Computed values

When SiBr3 adsorbed on the Si-terminated (112) surface of tetragonal MoSi2 is calculated with rev-vdW-DF2, the shortest bond from adsorbate Si to surface Si is 2.34 Å and the longest Br-Si bond length within the adsorbate is 2.25 Å.
When adsorbed SiH2Br on the Si termination of C49-TiSi2(021) (indexed with a < c < b) is calculated with rev-vdW-DF2, the shortest bond from adsorbate Si to surface Si is 2.30 Å, the shortest bond from adsorbate Si to surface Ti is 2.88 Å, the shortest bond from adsorbate H to surface Ti is 1.97 Å, the longest Si-H bond length within the adsorbate is 1.56 Å and the Si-Br bond length within the adsorbate is 2.24 Å.